Simulation summary

OH-terminated α-cristobalite SiO2(101) with 4.9 single Si-OH groups per nm², those unreacted O-H bonds that were held in place (4 per cell) around the step O-Hf(C5H5)2Cl* + H2O → O-Hf(C5H5)2(OH)* + HCl (earlier: HfCp2Cl2 binds at O-H and loses Cl as HCl), 1.6 nm² cell; finite-field PBEsol (remark: not checked against measurements; another conformer than in r2SCAN+rVV10; each bond is taken as a local mode); ΣI_IR of their stretches (before the step, E ∥ surface normal) 105 km/mol